Computed values

Cd2HgSe3 (space group Cc) by PET-OMat-S+D3(BJ) (machine-learned potential) -> E_f -0.41 eV atom⁻¹
CN3Nb4 (space group Fmm2) by r²SCAN -> E_f -1.09 eV atom⁻¹
LaIr2Al2B (space group P4/mmm) by MS-PBEl -> E_f -0.66 eV atom⁻¹
CdGa4O8Zn (space group F-43m) by GGA-PBEsol -> E_f -1.80 eV atom⁻¹
AlInLi2S2Se2 (space group C2) by r²SCAN+rVV10 -> E_f -1.24 eV atom⁻¹
AgLiPtSb (space group F-43m) by SevenNet-0 (machine-learned potential) -> E_f -0.39 eV atom⁻¹
Ca2N2Ni (space group I4/mmm) by LDA (remark: doubtful: it includes the strain energy of another functional's geometry) -> E_f -0.92 eV atom⁻¹
LiICl2 (space group P63/mmc) by optB88-vdW -> E_f -1.24 eV atom⁻¹